gallium-doped germanium grown at 900 °C with a dopant concentration of 10^20.37 cm⁻³ was studied in VASP (PBEsol with hybrid band edges) (remark: in holes, at the solubility limit), where its common logarithm of the doping limit per cubic centimetre equals 20.67.